DFT results

## NaYI4 (P2/m, No. 10)
r²SCAN shifted to the HSE06 gap+SOC results
long-wavelength refractive index: 2.01
ion-clamped dielectric constant: 4.06
refractive index at 589 nm: 2.10
double refraction at long wavelengths: 0.060
Δn at 589 nm: 0.076
νd: 16

## Ag2VF6 (P2_1/c, No. 14)
r²SCAN+U shifted to the HSE06 gap results
long-wavelength refractive index: 1.73
ion-clamped dielectric constant: 2.99
refractive index at 589 nm: 1.77
double refraction at long wavelengths: 0.081
Δn at 589 nm: 0.097
νd: 20

## Ba2MnF6 (P-3m1, No. 164)
r²SCAN+U shifted to the HSE06 gap results
long-wavelength refractive index: 1.58
ion-clamped dielectric constant: 2.51
refractive index at 589 nm: 1.60
double refraction at long wavelengths: 0.003
Δn at 589 nm: 0.003
νd: 80

## CdBrCl (R3m)
r²SCAN+rVV10 shifted to the HSE06 gap results
long-wavelength refractive index: 1.93
ion-clamped dielectric constant: 3.71
refractive index at 589 nm: 1.97
double refraction at long wavelengths: 0.039
Δn at 589 nm: 0.042
νd: 30

## ordered Mg0.5Zn0.5VO3 (Cm, No. 8)
r²SCAN+U shifted to the HSE06 gap results
long-wavelength refractive index: 1.89
ion-clamped dielectric constant: 3.58
refractive index at 589 nm: 1.94
double refraction at long wavelengths: 0.147
Δn at 589 nm: 0.154
νd: 25

## La2HgI6 (P-31m, No. 162)
r²SCAN+rVV10 shifted to the HSE06 gap results
long-wavelength refractive index: 2.04
ion-clamped dielectric constant: 4.15
refractive index at 589 nm: 2.15
double refraction at long wavelengths: 0.005
Δn at 589 nm: 0.004
photon energy at which the direct absorption coefficient reaches 1 μm⁻¹: 2.88 eV

## K3AsBr6 (P2_1/c, No. 14)
r²SCAN+rVV10 shifted to the HSE06 gap results
long-wavelength refractive index: 1.97
ion-clamped dielectric constant: 3.88
refractive index at 589 nm: 2.07
double refraction at long wavelengths: 0.011
Δn at 589 nm: 0.012
νd: 13

## C7H4AgNO5 (P2_1/c, No. 14)
r²SCAN+rVV10 shifted to the HSE06 gap results
long-wavelength refractive index: 1.92
ion-clamped dielectric constant: 3.67
refractive index at 589 nm: 2.00
double refraction at long wavelengths: 0.466
Δn at 589 nm: 0.554
νd: 13

## K4I3Cl (Cmmm)
r²SCAN+rVV10 shifted to the HSE06 gap results
long-wavelength refractive index: 1.69
ion-clamped dielectric constant: 2.85
refractive index at 589 nm: 1.72
double refraction at long wavelengths: 0.003
Δn at 589 nm: 0.003
νd: 30

## Fr2PdH4 (P4_2/mnm, No. 136)
r²SCAN+rVV10 shifted to the HSE06 gap results
long-wavelength refractive index: 1.79
ion-clamped dielectric constant: 3.22
refractive index at 589 nm: 1.85
double refraction at long wavelengths: 0.017
Δn at 589 nm: 0.015
νd: 21

## CsUPuO6 (Imma, No. 74)
r²SCAN shifted to the HSE06 gap results
long-wavelength refractive index: 2.09
ion-clamped dielectric constant: 4.35
refractive index at 589 nm: 2.20
double refraction at long wavelengths: 0.156
Δn at 589 nm: 0.236
photon energy at which the direct absorption coefficient reaches 1 μm⁻¹: 2.71 eV

## Tm2(CO3)3 (I2_13, No. 199)
r²SCAN shifted to the HSE06 gap results
remark: 4f levels left out
long-wavelength refractive index: 1.63
ion-clamped dielectric constant: 2.65
refractive index at 589 nm: 1.64
νd: 62
photon energy at which the direct absorption coefficient reaches 1 μm⁻¹: 7.96 eV
calculated absorption onset energy minus bandgap: 0.08 eV

## Ca5GeBr12 (C2/m, No. 12)
r²SCAN+rVV10 shifted to the HSE06 gap results
long-wavelength refractive index: 1.88
ion-clamped dielectric constant: 3.55
refractive index at 589 nm: 1.94
double refraction at long wavelengths: 0.049
Δn at 589 nm: 0.055
νd: 23

## CaAsO2I (P2_1/m, No. 11)
r²SCAN shifted to the HSE06 gap results
long-wavelength refractive index: 2.07
ion-clamped dielectric constant: 4.29
refractive index at 589 nm: 2.14
double refraction at long wavelengths: 0.104
Δn at 589 nm: 0.123
νd: 23

## Rb3Bi2PaO9 (P-3m1)
r²SCAN shifted to the HSE06 gap results
long-wavelength refractive index: 2.50
ion-clamped dielectric constant: 6.27
refractive index at 589 nm: 2.42
double refraction at long wavelengths: 0.308
Δn at 589 nm: 0.212
photon energy at which the direct absorption coefficient reaches 1 μm⁻¹: 0.98 eV

## Rb3RhF7 (Cm, No. 8)
r²SCAN shifted to the HSE06 gap results
long-wavelength refractive index: 1.52
ion-clamped dielectric constant: 2.32
refractive index at 589 nm: 1.55
double refraction at long wavelengths: 0.038
Δn at 589 nm: 0.052
photon energy at which the direct absorption coefficient reaches 1 μm⁻¹: 2.39 eV

## C26H32N4O8Zn (P-1, No. 2)
r²SCAN+rVV10 shifted to the HSE06 gap results
long-wavelength refractive index: 1.71
ion-clamped dielectric constant: 2.92
refractive index at 589 nm: 1.75
double refraction at long wavelengths: 0.276
Δn at 589 nm: 0.314
νd: 26

## TlCrP2S7 (C2)
r²SCAN shifted to the HSE06 gap results
long-wavelength refractive index: 2.40
ion-clamped dielectric constant: 5.78
refractive index at 589 nm: 2.56
double refraction at long wavelengths: 0.165
Δn at 589 nm: 0.219
νd: 11

## copper phosphate (P2_1/c, No. 14)
r²SCAN shifted to the HSE06 gap results
long-wavelength refractive index: 1.87
ion-clamped dielectric constant: 3.49
refractive index at 589 nm: 1.92
double refraction at long wavelengths: 0.045
Δn at 589 nm: 0.058
νd: 21

## Ca2SiO4 (P21/c)
r²SCAN shifted to the HSE06 gap results
long-wavelength refractive index: 1.67
ion-clamped dielectric constant: 2.79
refractive index at 589 nm: 1.69
double refraction at long wavelengths: 0.016
Δn at 589 nm: 0.016
νd: 61
measured: refractive index 1.715 (β (larnite), at 589 nm), size of the birefringence 0.016 (β)

## SrPuCl4 (C2/c, No. 15)
r²SCAN+rVV10 shifted to the HSE06 gap results
long-wavelength refractive index: 2.01
ion-clamped dielectric constant: 4.02
refractive index at 589 nm: 2.20
double refraction at long wavelengths: 0.372
Δn at 589 nm: 0.751
photon energy at which the direct absorption coefficient reaches 1 μm⁻¹: 1.67 eV

## C6H8N2O3S (P2_1/c, No. 14)
r²SCAN+rVV10 shifted to the HSE06 gap results
long-wavelength refractive index: 1.77
ion-clamped dielectric constant: 3.12
refractive index at 589 nm: 1.81
double refraction at long wavelengths: 0.271
Δn at 589 nm: 0.319
νd: 22

## Cs2GdYS4 (P-3m1, No. 164)
r²SCAN+rVV10 shifted to the HSE06 gap results
long-wavelength refractive index: 2.18
ion-clamped dielectric constant: 4.77
refractive index at 589 nm: 2.29
double refraction at long wavelengths: 0.054
Δn at 589 nm: 0.069
νd: 15

## Bi3InS6 (P2_1/m, No. 11)
r²SCAN shifted to the HSE06 gap+SOC results
long-wavelength refractive index: 3.33
ion-clamped dielectric constant: 11.1
refractive index at 589 nm: 4.10
double refraction at long wavelengths: 0.321
Δn at 589 nm: 0.565
photon energy at which the direct absorption coefficient reaches 1 μm⁻¹: 1.21 eV

## Ba2CrTaS6 (Fm-3m)
r²SCAN shifted to the HSE06 gap results
long-wavelength refractive index: 3.22
ion-clamped dielectric constant: 10.3
refractive index at 589 nm: 4.05
photon energy at which the direct absorption coefficient reaches 1 μm⁻¹: 1.67 eV
calculated absorption onset energy minus bandgap: 0.41 eV
photon energy at which the direct absorption coefficient reaches 10 μm⁻¹: 1.85 eV

## NaAgIn2S4 (I-4, No. 82)
r²SCAN+rVV10 shifted to the HSE06 gap results
long-wavelength refractive index: 2.26
ion-clamped dielectric constant: 5.11
refractive index at 589 nm: 2.44
double refraction at long wavelengths: 0.050
Δn at 589 nm: 0.020
photon energy at which the direct absorption coefficient reaches 1 μm⁻¹: 2.32 eV

## Ca2AgNpO6 (C2/m)
r²SCAN shifted to the HSE06 gap results
long-wavelength refractive index: 2.35
ion-clamped dielectric constant: 5.54
refractive index at 589 nm: 2.21
double refraction at long wavelengths: 0.491
Δn at 589 nm: 0.695
photon energy at which the direct absorption coefficient reaches 1 μm⁻¹: 1.88 eV

## Sr2MgSnS5 (Cmc21)
r²SCAN shifted to the HSE06 gap results
long-wavelength refractive index: 2.31
ion-clamped dielectric constant: 5.36
refractive index at 589 nm: 2.46
double refraction at long wavelengths: 0.123
Δn at 589 nm: 0.152
photon energy at which the direct absorption coefficient reaches 1 μm⁻¹: 1.78 eV

## maricite-type AgMnVO4
r²SCAN+U shifted to the HSE06 gap results
long-wavelength refractive index: 2.24
ion-clamped dielectric constant: 5.03
refractive index at 589 nm: 2.36
double refraction at long wavelengths: 0.068
Δn at 589 nm: 0.087
νd: 13

## AcInTe2 (R-3m)
r²SCAN+rVV10 shifted to the HSE06 gap results
long-wavelength refractive index: 2.99
ion-clamped dielectric constant: 8.94
refractive index at 589 nm: 3.59
double refraction at long wavelengths: 0.032
Δn at 589 nm: 0.076
photon energy at which the direct absorption coefficient reaches 1 μm⁻¹: 2.01 eV

## Na3PoF (Pm-3m, No. 221)
r²SCAN shifted to the HSE06 gap results
long-wavelength refractive index: 2.13
ion-clamped dielectric constant: 4.53
refractive index at 589 nm: 2.30
photon energy at which the direct absorption coefficient reaches 1 μm⁻¹: 2.55 eV
calculated absorption onset energy minus bandgap: 0.37 eV
photon energy at which the direct absorption coefficient reaches 10 μm⁻¹: 3.29 eV

## NaLiPdO2 (Imm2, No. 44)
r²SCAN shifted to the HSE06 gap results
long-wavelength refractive index: 2.03
ion-clamped dielectric constant: 4.13
refractive index at 589 nm: 2.11
double refraction at long wavelengths: 0.241
Δn at 589 nm: 0.266
νd: 19